Calculated properties

## clean InP(110), Si atom (in Cl5Si2; bonded to 3 Cl and Si) of reacted Si2Cl6 (split into Cl5Si2 (on P) and Cl (on In)), adsorbate coverage of 0.68 per nm²
r2SCAN ΔSCF on r2SCAN+rVV10 geometries results
remark: not checked against measurements; other products may be lower
core-level Si 2p3/2 binding-energy shift (relative to Si bonded to 3 Cl and Si in gaseous Si2Cl6): -1.26 eV
initial-state part of the Si 2p3/2 shift (relative to Si bonded to 3 Cl and Si in gaseous Si2Cl6): 0.17 eV
final-state (screening) part of the Si 2p3/2 shift (relative to Si bonded to 3 Cl and Si in gaseous Si2Cl6): -1.43 eV

## uncovered (111) face of palladium, Si atom (bonded to 2 N and 2 C) of intact adsorbed SiMe2(NMe2)2, adsorbate coverage of 0.95 per nm²
RPBE ΔSCF on r2SCAN+rVV10 geometries results
remark: not checked against measurements
core-level Si 2p3/2 binding-energy shift (relative to Si bonded to 2 N and 2 C in gaseous SiMe2(NMe2)2, after adding the adsorbate-free surface's work function): 0.66 eV

## (-111)-oriented monoclinic ZrO2 after surface hydroxylation (4.5 × 10¹⁴ OH/cm² in bridging sites), Si atom (bonded to O and 3 C) of intact adsorbed SiMe3(OMe), adsorbate coverage of 0.75 per nm²
PBEsol ΔSCF on r2SCAN+rVV10 geometries results
remark: not checked against measurements; a bond of the surface opens
core-level Si 2p3/2 binding-energy shift (relative to Si bonded to O and 3 C in gaseous SiMe3(OMe)): -0.21 eV

## (0001) surface of ruthenium with every fcc hollow occupied by one hydrogen atom, Si atom (bonded to 2 F and H, and to 3 Ru of the surface) of intact adsorbed SiF2, adsorbate coverage of 0.99 per nm²
RPBE ΔSCF on r2SCAN+rVV10 geometries results
remark: not checked against measurements; a bond of the surface opens
core-level Si 2p3/2 binding-energy shift (relative to Si bonded to 2 F in gaseous SiF2, after adding the adsorbate-free surface's work function): -4.05 eV

## clean (001) face of TiSi2 in the C54 structure, Si atom (in CH3Cl2Si; bonded to C and 2 Cl, and to Si of the surface) of reacted SiMeCl3 (split into CH3Cl2Si (on Si and Ti) and Cl (on Ti)), adsorbate coverage of 0.64 per nm²
r2SCAN ΔSCF on r2SCAN+rVV10 geometries results
remark: not checked against measurements; the thin slab distorts; the surface is metastable, as it has a lower form; other products may be lower
core-level Si 2p3/2 binding-energy shift (relative to Si bonded to C and 3 Cl in gaseous SiMeCl3, after adding the adsorbate-free surface's work function): -3.67 eV
initial-state part of the Si 2p3/2 shift (relative to Si bonded to C and 3 Cl in gaseous SiMeCl3, after adding the adsorbate-free surface's work function): -0.88 eV
final-state (screening) part of the Si 2p3/2 shift (relative to Si bonded to C and 3 Cl in gaseous SiMeCl3, after adding the adsorbate-free surface's work function): -2.79 eV

## clean Cu2O(111), Si atom (in C3H9Si; bonded to 3 C, and to O of the surface) of reacted SiMe3Cl (split into C3H9Si (on Cu and O) and Cl (on Cu)), adsorbate coverage of 0.81 per nm²
HSE06 ΔSCF on r2SCAN+rVV10 geometries results
remark: not checked against measurements; another termination may be more stable; the surface is metastable, as it has a lower form; includes a rearrangement of the slab; other products may be lower
core-level Si 2p3/2 binding-energy shift (relative to Si bonded to 3 C and Cl in gaseous SiMe3Cl): -0.61 eV

## uncovered (110) face of molybdenum, Si atom (bonded to 4 Mo of the surface) of reacted SiI4 (split into Si (on Mo) and 4 × I (on Mo)), adsorbate coverage of 0.89 per nm²
PBEsol ΔSCF on r2SCAN+rVV10 geometries results
remark: not checked against measurements; other products may be lower
core-level Si 2p3/2 binding-energy shift (relative to Si bonded to 4 I in gaseous SiI4, after adding the adsorbate-free surface's work function): -5.50 eV

## uncovered (111) face of iridium, Si atom (bonded to 2 C and 2 Cl) of intact adsorbed SiMe2Cl2, adsorbate coverage of 0.98 per nm²
PBEsol ΔSCF on r2SCAN+rVV10 geometries results
remark: not checked against measurements; at best metastable, as a reacted form is lower
core-level Si 2p3/2 binding-energy shift (relative to Si bonded to 2 C and 2 Cl in gaseous SiMe2Cl2, after adding the adsorbate-free surface's work function): -0.82 eV

## hydroxylated wurtzite ZnO(0001) (5.6 bridging OH/nm²), Si atom (bonded to 2 N and 2 C, and to O of the surface) of intact adsorbed SiMe2(NMe2)2, adsorbate coverage of 0.92 per nm²
PBEsol ΔSCF on r2SCAN+rVV10 geometries results
remark: not checked against measurements; the slab has an unscreened polarization field; a bond of the surface opens
core-level Si 2p3/2 binding-energy shift (relative to Si bonded to 2 N and 2 C in gaseous SiMe2(NMe2)2): -1.42 eV

## hydroxylated α-Al2O3(0001) (15.3 bridging OH/nm²), Si atom (in a molecule with no bond to the surface; bonded to 3 O and C) of intact adsorbed (3-aminopropyl)triethoxysilane, adsorbate coverage of 0.73 per nm²
PBEsol ΔSCF on r2SCAN+rVV10 geometries results
remark: not checked against measurements
core-level Si 2p3/2 binding-energy shift (relative to Si bonded to 3 O and C in gaseous APTES): -0.20 eV

## α-quartz SiO2(10-10) with 7.6 vicinal ≡Si-OH per nm², Si atom (in C5H16NSi, which has no bond to the surface; bonded to N and 3 C) of reacted SiMe3(NMe2) (turned into C5H16NSi (with H from the slab, with no bond to the surface)), adsorbate coverage of 0.76 per nm²
PBEsol ΔSCF on r2SCAN+rVV10 geometries results
remark: not checked against measurements; other products may be lower
core-level Si 2p3/2 binding-energy shift (relative to Si bonded to N and 3 C in gaseous SiMe3(NMe2)): 1.35 eV

## (2×1)-reconstructed Si(100) surface with one Si–OH and one Si–H per dimer, all Si–OH on the same side of the row, Si atom (in a molecule with no bond to the surface; bonded to O and 3 C) of intact adsorbed SiMe3(OMe), adsorbate coverage of 0.85 per nm²
PBEsol ΔSCF on r2SCAN+rVV10 geometries results
remark: not checked against measurements; the surface is metastable, as it has a lower form
core-level Si 2p3/2 binding-energy shift (relative to Si bonded to O and 3 C in gaseous SiMe3(OMe)): -0.14 eV

## uncovered (0001) face of cobalt, Si atom (in SiH2; bonded to 2 H, and to 3 Co of the surface) of the adsorbed product of the step SiH2Cl* → SiH2* + Cl* (earlier: SiH2Cl2 dissociates at its bond to Cl), adsorbate coverage of 1.19 per nm²
r2SCAN ΔSCF on r2SCAN+rVV10 geometries results
remark: not checked against measurements; the product may have lower forms
core-level Si 2p3/2 binding-energy shift (relative to Si bonded to 2 H and 2 Cl in gaseous SiH2Cl2, after adding the adsorbate-free surface's work function): -4.70 eV
initial-state part of the Si 2p3/2 shift (relative to Si bonded to 2 H and 2 Cl in gaseous SiH2Cl2, after adding the adsorbate-free surface's work function): -0.84 eV
final-state (screening) part of the Si 2p3/2 shift (relative to Si bonded to 2 H and 2 Cl in gaseous SiH2Cl2, after adding the adsorbate-free surface's work function): -3.86 eV

## OH-terminated m-HfO2(-111) (terminal OH: 2.3 nm⁻², bridging OH: 2.3 nm⁻²), Si atom (bonded to 2 Cl, and to O of the surface) of intact adsorbed SiCl2, adsorbate coverage of 0.76 per nm²
PBEsol ΔSCF on r2SCAN+rVV10 geometries results
remark: not checked against measurements; at best metastable, as a reacted form is lower
core-level Si 2p3/2 binding-energy shift (relative to Si bonded to 2 Cl in gaseous SiCl2): -2.59 eV

## Si0.5Ge0.5(100)-(2×1), with one H on each dimer atom, Si atom (in SiH3; bonded to 3 H, and to Si of the surface) of the adsorbed product of the step Si-H* + SiH3(NiPr2) → Si-SiH3* + HNiPr2, coverage 0.82 per nm²
r2SCAN ΔSCF on r2SCAN+rVV10 geometries results
remark: not checked against measurements; one random arrangement of the alloy; the product may have lower forms
core-level Si 2p3/2 binding-energy shift (relative to Si bonded to 3 H and N in gaseous SiH3(NiPr2)): -1.65 eV
initial-state part of the Si 2p3/2 shift (relative to Si bonded to 3 H and N in gaseous SiH3(NiPr2)): 0.37 eV
final-state (screening) part of the Si 2p3/2 shift (relative to Si bonded to 3 H and N in gaseous SiH3(NiPr2)): -2.02 eV

## bare Ge(100), with buckled dimers (p(2×2)), Si atom (in C4H13N2Si; bonded to H and 2 N, and to Ge of the surface) of the adsorbed product of the step SiH(NMe2)3 → SiH(NMe2)2* + NMe2*, coverage 0.78 per nm²
HSE06 ΔSCF on r2SCAN+rVV10 geometries results
remark: not checked against measurements; the product may have lower forms
core-level Si 2p3/2 binding-energy shift (relative to Si bonded to H and 3 N in gaseous SiH(NMe2)3): -0.34 eV

## clean AlN(10-10), Si atom (bonded to 3 H and N) of intact adsorbed SiH3(NiPr2), adsorbate coverage of 1.08 per nm²
r2SCAN ΔSCF on r2SCAN+rVV10 geometries results
remark: not checked against measurements; at best metastable, as a reacted form is lower
core-level Si 2p3/2 binding-energy shift (relative to Si bonded to 3 H and N in gaseous SiH3(NiPr2)): 0.49 eV
initial-state part of the Si 2p3/2 shift (relative to Si bonded to 3 H and N in gaseous SiH3(NiPr2)): 1.99 eV
final-state (screening) part of the Si 2p3/2 shift (relative to Si bonded to 3 H and N in gaseous SiH3(NiPr2)): -1.50 eV